Within r²SCAN, orthorhombic V$_3$AsO (Cmcm, orthorhombic) is found to have a theoretical density of 6.35 g cm⁻³, an E$_{compound}$ − E$_{competing}$ phases of 172 meV atom⁻¹, an atomization energy per atom of 5.03 eV/atom and a density of states at the Fermi energy of 0.50 per eV per atom.

hcp Mg (P6$_3$/mmc, hexagonal) (spin-paired calculation) was studied in r2SCAN+rVV10, where its formation enthalpy equals 0.00 eV/atom.

Within a calculation of effective masses (r2SCAN on HSE06's structure, without spin-orbit coupling), tetragonal Mg$_5$SeS$_4$ (I4/mmm, tetragonal) is found to have an energy separation between the highest and second-highest valence bands at the VBM k-point of 0.00 eV.

Within r²SCAN, the (10$\bar{1}$2) facet of trigonal Ti$_4$VGe$_3$ (P$\bar{3}$1m, trigonal) is found to have a γ$_{surf}$ of 1.92 J m-2.